DFT results

[RPBE] the Σ11 (332)[1-10] symmetric tilt grain boundary in L12 Al3Sc (remark: not checked against measurements; a lower structure may exist; may depend on the cell's size): γGB = 0.764 J/m²